BaYNO (Pca21), (100) surface, 10.7 Å film by HISS -> computed smallest direct gap 2.194 eV
NbVSi (niobium vanadium silicide) (Pnma), (001) surface plane, thickness t = 7.9 Å by PBEsol (remark: doubtful: the average over energy may be far from the value at the Fermi level itself, and can even change the other way) -> N(E) within ~0.2 eV of EF 0.733 states/eV per atom
SnGeO3 (R-3) by r2SCAN+rVV10 -> ΔHf -1.6 eV per atom
Nb3Se4 (niobium selenide) (P63/m), Co dopant on a Nb site, 1/12 substitution by r2SCAN (remark: doubtful: it includes the strain energy of another functional's geometry) -> energy of substitution 1.8 eV
Co2ZnGe (cobalt zinc germanide) (P4/mmm), (110) surface plane, thickness t = 8.0 Å by MACE-MPA-0 (machine-learned potential) -> surface energy 1.3 J m⁻²
ScHfIrCu (F-43m) by HSE06 (remark: doubtful: it includes the strain energy of another functional's geometry) -> ΔHf -0.7 eV per atom
PtRu2NiGe4 (platinum ruthenium nickel germanide) (Pm), Au dopant on a Ru site (site 1 of 2), 12.5% Au-doped by PBEsol (remark: doubtful: the moment doesn't fit the electron count, so bands are partly filled on this k-mesh) -> net magnetic moment of the simulation cell (spin only) 0.850 Bohr magnetons, largest on-site spin moment 0.225 Bohr magnetons
MgNb2Ir3 (P4/mmm), (110) surface, 8.3 Å film by mBEEF (remark: doubtful) -> N(E) within ~0.2 eV of EF 0.632 states/eV per atom